DFT results

| crystal | symmetry | method | net magnetic moment [μB per atom] |
|---|---|---|---|
| CaLa2MgFe | P4/mmm | r2SCAN | 0.00 |
| ZnRhF6 | P-31c | r2SCAN | 0.00 |
| intermetallic La3Mg | Pm-3m | r2SCAN | 0.00 |
| intermetallic Cr2FeIr | Pmmm | r2SCAN | 0.79 |
| thallium silver copper fluoride (Tl2AgCu2F7) | I4/mmm | r2SCAN+U | 0.00 |
| nickel cobalt manganese selenide (NiCoMnSe3) | P2_1/m | r2SCAN+rVV10 | 0.00 |
| gadolinium indium selenide (GdInSe2) | R-3m | r2SCAN+rVV10 | 0.00 |
| BaYCuFeO5 | P4mm | r2SCAN+U | 0.00 |